substrate-free Hf0.5Zr0.5O2 film with a thickness of 6 cation layers, cut parallel to the (001) plane of the polar Pca21 crystal, polar c axis, alternating Hf and Zr planes, 1×2 supercell, 1 OH⁻ adsorbed on the positive surface and 1 H⁺ on the negative surface per 53 Å² cell by r2SCAN+rVV10 (remark: not checked against measurements) → effective coordination number in cation layer 1 (counted from the polarization's positive face) 5.2, effective coordination number in cation layer 2 (counted from the polarization's positive face) 6.8, effective coordination number in cation layer 3 (counted from the polarization's positive face) 6.4, effective coordination number in cation layer 4 (counted from the polarization's positive face) 6.7, effective coordination number in cation layer 5 (counted from the polarization's positive face) 6.6, effective coordination number in cation layer 6 (counted from the polarization's positive face) 5.4
isolated slab with 8 metal-atom layers built from bulk antipolar Pbca ZrO2 in the (011) orientation, 10.1 x 5.3 x 5.1 Å reference cell for hkl, uncovered surfaces by r2SCAN+rVV10 (remark: not checked against measurements) → effective coordination number in cation layer 1 (counted from the surface, mean of both faces) 4.7, effective coordination number in cation layer 2 (counted from the surface, mean of both faces) 6.3, effective coordination number in cation layer 3 (counted from the surface, mean of both faces) 6.8, effective coordination number in cation layer 4 (counted from the surface, mean of both faces) 6.8
substrate-free HfO2 film with a thickness of 8 cation layers, cut parallel to the (110) plane of the polar Pca21 crystal, polarization along c, NH substituted for O on both surfaces, 1 per surface per 36 Å² cell by r2SCAN+rVV10 (remark: not checked against measurements) → effective coordination number in cation layer 1 (counted from the surface, mean of both faces) 5.3, effective coordination number in cation layer 2 (counted from the surface, mean of both faces) 6.55, effective coordination number in cation layer 3 (counted from the surface, mean of both faces) 6.9, effective coordination number in cation layer 4 (counted from the surface, mean of both faces) 6.8